Calculated properties

Task: estimate the rev-vdW-DF2 result for WOCl4* → WCl4* + O* on the Si-terminated tetragonal WSi2(112) surface with 4.8 CH3/nm² preadsorbed (1.24 nm² cell) (remark: this method missed its lab check on clean surfaces' barriers).
Answer: Ea,app (from the gas-phase reactant) 0.65 eV

Q: What does HSE06 give for a nearest-neighbor C_{O}–N_{O} pair in hafnia in #29 (in its lowest form at each charge) (remark: not checked against measurements)?
A: The change in defect formation energy at -1.5% volumetric strain under hydrostatic deformation, charge state +1, Fermi level at the VBM is 104 meV, the change in defect formation energy at +1.5% volumetric strain under hydrostatic deformation, charge state +1, Fermi level at the VBM is -116 meV, the formation energy at -2% (001) biaxial strain relative to the unstrained crystal, charge state +1, Fermi level at the valence band maximum is 601 meV, the formation energy at +2% (001) biaxial strain relative to the unstrained crystal, charge state +1, Fermi level at the valence band maximum is -612 meV, the strain-induced shift in formation energy for charge state q = +1 with EF at the valence band maximum, uniaxial stress along [100], ε = -1% is 135 meV and the strain-induced shift in formation energy for charge state q = +1 with EF at the valence band maximum, uniaxial stress along [100], ε = +1% is -141 meV.

Task: estimate the HSE06 result for a Cl_{Si} center in diamond cubic silicon in #227 (charge 0, spin 1/2, about C1 symmetry, nucleus: Si with 3 Si at 2.31 to 2.32 Å, with the most spin) (remark: may be spin-contaminated; the isotropic part lacks core polarization).
Answer: ²⁹Si Fermi contact term -221 MHz and axial component b of the ²⁹Si hyperfine tensor (A∥ = a + 2b) -57.4 MHz

Task: estimate the r²SCAN+rVV10 result for a single Sb adatom on Nb(110).
Answer: distance to the closest Nb atom at the transition state for the easiest surface hop 2.74 Å, hTS of the easiest hop (zero at the clean surface's outermost atom) 2.17 Å, QTAIM (Bader) charge at the saddle point of the lowest-barrier hop -0.72 e and abs(μ_spin) on the adatom (Hirshfeld, easiest-hop saddle) 0.00 Bohr magnetons

Q: What does PBEsol ΔSCF on r²SCAN geometries give for Ca on Al's site next to Si on Al's site in wurtzite AlN in P63mc (charge 0, atom: Si with 4 N at 1.71 to 1.79 Å, part of the defect) (remark: such values missed their lab check; the frozen core may make Si's shifts 10 to 20% too large)?
A: The Si 2p core-level shift with respect to Si_Al in the +1 charge state is -0.67 eV.

Q: What does CCSD(T)//ωB97X-D3(BJ) give for gaseous GeH3(NEt2) (name: (diethylamino)germane) (remark: not checked against measurements)?
A: The vertical ionization potential is 8.12 eV and the adiabatic ionization energy is 7.60 eV.

Task: estimate the HSE06 on r²SCAN geometries result for an O atom (bonded to 2 In, 1 Ga and 1 Zn; 2.30 Å from the defect) at interstitial H (charge -1; as a hydroxyl; nearest metals Ga at 2.3 Å, In at 2.6 Å, In at 2.8 Å, In at 2.8 Å and Ga at 3.0 Å) in amorphous In-Ga-Zn-O (In:Ga:Zn = 3:1:2) (remark: such values missed their lab check; a learned potential made the glass; it may ionize in a larger cell; metals trap two of the electrons, and in HSE06 such forms are almost never as stable as charge +1).
Answer: C_Q(¹⁷O) 2.63 MHz

Task: estimate the r²SCAN+rVV10//rev-vdW-DF2 result for the reaction Ru(hfac)2(CO)2* → Ru(hfac)2(CO)* + CO* on Ru(0001) precovered with 5.0 O per nm² (1.59 nm² cell, hfac: hexafluoroacetylacetonate) (remark: the same calculation in rev-vdW-DF2 missed its lab check on clean surfaces' barriers).
Answer: activation energy from the adsorbed reactant 0.12 eV and change in transition-state energy from the clean surface, with both energies relative to the gas 0.93 eV

Q: What does LAK on r²SCAN geometries give for a Ga atom (bonded to 5 O; 3.35 Å from the defect) at an O vacancy (charge +2; the missing O was bonded to 2 In and 1 Ga; nearest metals In at 2.2 Å, In at 2.3 Å, Ga at 2.8 Å, Ga at 3.3 Å and Ga at 3.5 Å) in amorphous In-Ga oxide (In:Ga = 1:2) (remark: such values missed their lab check; a learned potential made the glass; includes a lasting rearrangement of the glass)?
A: The ⁷¹Ga NMR quadrupolar coupling parameter C_Q is 23.7 MHz.

Task: estimate the rev-vdW-DF2 result for the band of the bend of OH bonded to Si and Zr (mixed with the bend of OH bonded to Si; Si-O stretch of OH bonded to Si; one mode per cell) at the reacting site before the step Zr-O-H* + HfCl4 → Zr-O-HfCl3* + HCl (earlier: ZrCl4 binds at O-H and loses Cl as HCl, then H2O replaces the grafted group's Cl with OH, releasing HCl (three times)) on α-cristobalite SiO2(101) surface with 4.9 single silanol groups per nm² (1.6 nm² cell) (remark: such values missed their lab check in r2SCAN+rVV10).
Answer: harmonic frequency 963 1/cm

Q: What does r2SCAN give for Y diffusion via vacancies in palladium silicide in #189 (on Pd's site, paired with a vacancy of Pd) (remark: not checked against measurements; activation energies built on it missed their lab check)?
A: The activation energy for migration within the (001) plane is 1.02 eV, the upper bound on the migration barrier for three-dimensional diffusion is 2.22 eV and the highest saddle-point energy for solute jumps, relative to the most stable solute–vacancy pair is 0.53 eV.

Q: What does PBEsol ΔSCF on r²SCAN+rVV10 geometries give for a surface Cu atom (bonded to 9 Cu, and to O of the adsorbate; 0.2 Å above the adsorbate-free surface's top heavy atom) beside intact adsorbed AlMe2(OiPr) on bare (111)-oriented copper surface (coverage 0.67 per nm²) (remark: its lab check passed, but had no case like this)?
A: The Cu 2p3/2 core-level binding energy (CLBE, Fermi-level reference, aligned to one measured peak) is 932.45 eV and the Cu 2p3/2 core-level shift with respect to the substrate line is -0.36 eV.

Q: What does r²SCAN+rVV10 give for a short-circuited SrRuO3/PbTiO3/SrRuO3 (001) capacitor with a tetragonal P4mm film and RuO2-terminated electrodes (17 cation planes thick, ending in PbO, cubic perovskite SrRuO3 strained to fit the film, abrupt single-domain model, with Ca in place of all the outermost cations at its top interface, polarized toward the top interface, planes counted from the interface that the polarization points away from) (remark: not checked against measurements)?
A: The average cation Bader charge in cation layer 1 is 1.46 e, the average cation Bader charge in cation layer 2 is 2.31 e, the average cation Bader charge in cation layer 3 is 1.44 e, the average cation Bader charge in cation layer 4 is 2.31 e, the average cation Bader charge in cation layer 5 is 1.44 e and the average cation Bader charge in cation layer 6 is 2.31 e.

Task: estimate the LAK on r²SCAN geometries result for a Zn atom (bonded to 5 O at 1.97 to 2.31 Å) in amorphous In-Ga-Zn oxide (In:Ga:Zn = 1:1:2) (defect-free, quenched sample 8) (remark: such values missed their lab check; a learned potential made the glass).
Answer: nuclear quadrupole coupling constant C_Q of ⁶⁷Zn -19.6 MHz

Task: estimate the r²SCAN molecular dynamics result for the recoil ejection of Al(OH) from the surface of hydroxylated α-Al2O3(1-102), with 4.1 terminal OH and 4.1 bridging OH per nm² (kick along the outward normal to the group Al(OH) as a whole, which has 5 Al-O bonds to the surface and whose Al lies 2.26 Å below the highest atom, 1.22 nm² cell at 0 K, one trajectory after a recoil of 20.88 eV).
Answer: out-of-plane translational kinetic energy of the Al(OH) group at time 5.63 fs 19.52 eV, out-of-plane translational kinetic energy of the Al(OH) group at time 11.48 fs 16.55 eV, out-of-plane translational kinetic energy of the Al(OH) group at time 17.89 fs 12.97 eV, out-of-plane translational kinetic energy of the Al(OH) group at time 25.24 fs 9.42 eV, out-of-plane translational kinetic energy of the Al(OH) group at time 32.32 fs 6.79 eV and out-of-plane translational kinetic energy of the Al(OH) group at time 42.82 fs 5.30 eV

Q: What does DD-RSH-CAM give for Sb on Pb's site in galena (PbS) in Fm-3m (remark: a further charge may be stable; this method missed its lab check)?
A: The highest stable defect charge state is 1 e and the lowest stable net charge is 0.00 e.